r2SCAN+rVV10 predicts that tetragonal (P42/nmc) HfO2 with Ca on 3.12% of the cation sites and W on 3.12% of the cation sites (stress-free, one quasi-random Hf30CaWO64 cell) (remark: the tetragonal cell is distorted, and is tetragonal only on average) has an effective coordination number of Ca of 7.6, a mean bond length of Ca of 2.338 Å, an effective coordination number of Hf of 6.6, a mean bond length of Hf of 2.135 Å, an effective coordination number of W of 4.4 and a mean bond length of W of 1.849 Å.